DFT results

| formula | space group | case | method | remark | result | expt. |
|---|---|---|---|---|---|---|
| Ba2AgSbO6 | I4/m | (100) surface plane, 11.2 Å film | DFT (r2SCAN) | - | EA 5.41 eV | - |
| ordered Al1.25Ga0.75NP | P1 | - | hybrid DFT (HSE06) | - | heat of formation -0.66 eV atom⁻¹ | - |
| ordered AlP0.25As0.75 | I-42m | neutral Al_As defect (site 2 of 2), 64-atom cell | WC | - | cell spin magnetic moment 1.994 μB; largest atomic spin magnetic moment 0.184 μB | - |
| ScZr2Zn3 | P4/mmm | - | hybrid DFT (HSE06) | - | computed band gap E_g 0.00 eV | - |
| Ru7SSi8 | P1 | far pair | PET-MAD-S 1.6 (machine-learned potential) | - | defect–defect interaction energy (negative if attractive) 0.127 eV | - |
| MnRhP | Pnma | (001) surface plane, 14.0 Å film | DFT (r2SCAN) | - | E_vac − E_F 4.39 eV | - |
| MnFe2Pd4Ni5 | P4/mmm | Pt_Ni defect (next to 4 Mn and 8 Ni), 20% Pt | TM | - | density of electronic states g(E) within roughly 0.4 eV on either side of the Fermi level 0.724 states/eV per atom; degree of spin polarisation around E_F -41.98 %; cell spin magnetic moment 14.41 μB; largest atomic spin magnetic moment 3.542 μB | - |
| MgLu2TiO6 | P2_1/c | (010) surface plane, 11.1 Å film | hybrid DFT (HSE06) | - | ionization potential 7.09 eV | - |
| selenium | Cmcm | (001) surface plane, 11.3 Å film | HSEsol | - | computed band gap E_g 0.00 eV | bulk Se (hexagonal tellurium structure): band gap 1.8 eV (298 K) |
| Au8Ag3In2 | Cmmm | neutral Ag_In defect, 26-atom cell | rev-vdW-DF2 | - | density of electronic states g(E) within roughly 0.4 eV on either side of the Fermi level 0.297 states/eV per atom | - |
| LaZn2GaAl | Imm2 | - | PET-MAD-S 1.6 (machine-learned potential) | - | heat of formation -0.54 eV atom⁻¹ | - |
| Pd3TlH | Pm-3m | Pb substituting for Tl, 1 in 7 | rMS-RPBEl | doubtful: it includes the strain energy of another functional's geometry | ΔE_sub -0.08 eV | - |
| CsZn4P3 | P4/mmm | K substituting for Cs, 1 in 4 | vdW-DF3-opt1 | doubtful: it includes the strain energy of another functional's geometry | ΔE_sub 0.31 eV | - |
| Hf6In2N | P-3m1 | (10-10) surface plane, 10.8 Å film | DFT (r2SCAN) | - | mean nearest-neighbour distance 2.415 Å; slab thickness between the outermost nuclei 9.103 Å; shortest interatomic distance 2.150 Å | - |
| Sr2Cu | I4/mcm | - | DFT (r2SCAN) | - | unit-cell parameter a 7.685 Å; cell length c 7.215 Å | - |
| TiBi2 | I4/mcm | (101) surface plane, 4.5 Å film | DFT (r2SCAN) | - | density of electronic states g(E) within roughly 0.2 eV on either side of the Fermi level 0.624 states/eV per atom | - |
| Ti4Fe | I4/m | (100) surface plane, 3.5 Å film | r²SCAN+rVV10 | - | E_vac − E_F 3.49 eV | - |
| Sr4YSe5 | I4/m | Te_Se defect (next to 4 Sr and 2 Y), 1 in 15 | r²SCAN+rVV10+SOC | - | ΔE_sub 0.92 eV | - |
| NiCu2Zn3 | P-3m1 | Ag substituting for Cu (site 3 of 3), 1 in 12 | DFT-PBEsol | - | ΔE_sub 0.36 eV | - |
| ScCu5 | P6/mmm | - | r²SCAN+D3(BJ)-ATM | - | density of electronic states g(E) within roughly 0.4 eV on either side of the Fermi level 0.541 states/eV per atom | - |
| Mg3Y3Au2Ga | P-62m | - | DFT-PBEsol | - | heat of formation -0.62 eV atom⁻¹ | - |
| V3Ga2 | P4/mbm | (100) surface plane, 9.8 Å film | BEEF-vdW | - | density of electronic states g(E) within roughly 0.2 eV on either side of the Fermi level 0.961 states/eV per atom | - |
| Ta2Fe3Ga | P6_3/mmc | - | hybrid DFT (HSE06) | - | density of electronic states g(E) within roughly 0.4 eV on either side of the Fermi level 0.618 states/eV per atom; degree of spin polarisation around E_F 34.03 %; largest atomic spin magnetic moment 2.721 μB | - |
| ScHf5C6 | C2/m | (010) surface plane, 4.9 Å film | r²SCAN+SOC | doubtful: it includes the strain energy of another functional's geometry | specific surface energy 3.97 J/m² | - |